{"compound": "rhombohedral BiSnSe", "space_group": "R3m", "method": "r2SCAN+rVV10", "nearest neighbours (Sn–Se) [Å]": 2.81, "nearest neighbours (Bi–Bi) [Å]": 3.01}
{"compound": "orthorhombic zinc silicon nitride", "method": "DFT (r2SCAN)", "nearest neighbours (Si–N) [Å]": 1.74, "nearest neighbours (Zn–N) [Å]": 2.03}
{"compound": "monoclinic Ba4PtN", "space_group": "C2/m", "method": "r2SCAN+rVV10", "nearest neighbours (Ba–N) [Å]": 2.71, "nearest neighbours (Ba–Pt) [Å]": 3.00}
{"compound": "monoclinic SrBi2O4", "space_group": "C2/m", "method": "r2SCAN+rVV10", "nearest neighbours (Bi–O) [Å]": 2.01, "nearest neighbours (Sr–O) [Å]": 2.49}
{"compound": "γ-dicalcium germanate", "method": "DFT (r2SCAN)", "nearest neighbours (Ge–O) [Å]": 1.74, "nearest neighbours (Ca–O) [Å]": 2.30}
{"compound": "stibnite diantimony trisulfide", "method": "r2SCAN+rVV10", "nearest neighbours (Sb–S) [Å]": 2.47}
{"compound": "monoclinic ordered In0.5Ga1.5O3", "space_group": "Cm", "method": "DFT (r2SCAN)", "nearest neighbours (Ga–O) [Å]": 1.78, "nearest neighbours (In–O) [Å]": 2.12}
{"compound": "monoclinic Zr2Ti2N3", "space_group": "C2/m", "method": "DFT (r2SCAN)", "nearest neighbours (Ti–N) [Å]": 2.06, "nearest neighbours (Zr–N) [Å]": 2.25}